DFT results

Q: What does HSE06 give for rhombohedral ordered HgSe₀.₇₅Te₀.₂₅ (space group R3m, #160) (+1.2% biaxial strain in the (11-20) plane)?
A: The E_strain is 2.112 meV/atom and the mean in-plane normal stress in the tension-positive convention is 0.955 GPa.

Task: estimate the LDA result for trigonal Se (space group P3₁21, #152) (+1% uniaxial strain along [0001]) (remark: doubtful: it relaxed to a cell whose proportions differ from the given one's by over 8%).
Answer: E_strain 0.551 meV/atom and σ (uniaxial, tension positive) 0.760 GPa

Task: estimate the AIREBO (force field) result for C (space group Fd-3m) (-0.5% uniaxial strain along [110]).
Answer: E_strain 0.597 meV/atom and σ (uniaxial, tension positive) -6.834 GPa

Q: What does PET-OMat-S (machine-learned potential) give for monoclinic strontium hafnium vanadium oxide (SrHfV₂O₈) (space group C2/m, #12) (-1.5% uniaxial strain along [001])?
A: The E_strain is 0.866 meV/atom and the σ (uniaxial, tension positive) is -1.137 GPa.

Task: estimate the PET-OMat-S (machine-learned potential) result for rock-salt CaSe (+1.5% uniaxial strain along [111], other dimensions held).
Answer: E_strain 1.545 meV/atom and σ (uniaxial, tension positive) 1.243 GPa

Task: estimate the PET-OMat-S+D3(BJ) (machine-learned potential) result for chalcostibite CuSbS₂ (+1.2% biaxial strain in the (100) plane).
Answer: E_strain 2.333 meV/atom and mean in-plane normal stress in the tension-positive convention 1.512 GPa

Q: What does LDA give for tetragonal Pb₃SnSeTe₃ (space group P4/mmm, #123) (+3% biaxial strain in the (001) plane)?
A: The E_strain is 23.58 meV/atom and the mean in-plane normal stress in the tension-positive convention is 3.747 GPa.

Task: estimate the PET-OMAD-S (machine-learned potential) result for tetragonal cesium copper carbide (CsCuC₂) (space group P4₂/mmc, #131) (+1.5% uniaxial strain along [110], other dimensions held).
Answer: E_strain 1.433 meV/atom and σ (uniaxial, tension positive) 1.145 GPa

Q: What does r2SCAN give for tetragonal ordered InAs₀.₂₅P₀.₂₅Sb₀.₅ (space group I-4, #82) (+2% uniaxial strain along [001])?
A: The E_strain is 1.843 meV/atom and the σ (uniaxial, tension positive) is 0.976 GPa.

Q: What does PET-MAD-S 1.6 (machine-learned potential) give for monoclinic BAl₂N₃ (space group Cc, #9) (-1% biaxial strain in the (100) plane)?
A: The E_strain is 3.277 meV/atom and the mean in-plane normal stress in the tension-positive convention is -6.154 GPa.

Q: What does Tersoff (force field) give for orthorhombic tridymite (SiO₂) (space group C222₁, #20) (-0.5% biaxial strain in the (001) plane)?
A: The E_strain is 0.348 meV/atom and the mean in-plane normal stress in the tension-positive convention is -0.711 GPa.

Task: estimate the PBEsol result for wurtzite BP (-1.2% uniaxial strain along [0001]).
Answer: E_strain 2.449 meV/atom and σ (uniaxial, tension positive) -5.722 GPa

Q: What does PET-OMat-S (machine-learned potential) give for M'-type GdTaO₄ (-2% biaxial strain in the (001) plane)?
A: The E_strain is 7.945 meV/atom and the mean in-plane normal stress in the tension-positive convention is -5.095 GPa.

Task: estimate the vdW-DF2 result for trigonal GeZr₂S₃Se₃ (space group P3m1, #156) (+1.5% biaxial strain in the (10-10) plane).
Answer: E_strain 1.915 meV/atom and mean in-plane normal stress in the tension-positive convention 0.821 GPa

Task: estimate the MACE-MPA-0 (machine-learned potential) result for orthorhombic Ca-Ag-Ga compound CaAg₃Ga₂ (space group Cmmm, #65) (+2% biaxial strain in the (001) plane).
Answer: E_strain 4.586 meV/atom and mean in-plane normal stress in the tension-positive convention 1.731 GPa

Q: What does r2SCAN give for ceria (CeO2) (space group Fm-3m) (+0.75% uniaxial strain along [001])?
A: The E_strain is 0.599 meV/atom and the σ (uniaxial, tension positive) is 2.350 GPa.